Calculated properties

| Compound | Space group | expt. | Functional | Formation energy [eV per atom] |
|---|---|---|---|---|
| potassium barium ruthenium oxide KBaRuO$_4$ | I4mm | - | r2SCAN meta-GGA | -1.91 |
| MnNiGe | F-43m | - | r2SCAN meta-GGA | -0.25 |
| RbBrCl2 | Cccm | RbBrCl2 (phase not stated): formation enthalpy -116.2 kcal/mol, or -1.26 eV/atom (298 K) | r2SCAN meta-GGA | -1.15 |
| intermetallic CsK$_2$Au$_3$Bi$_2$ | R$\bar{3}$m | - | DFT (PBE) | -0.40 |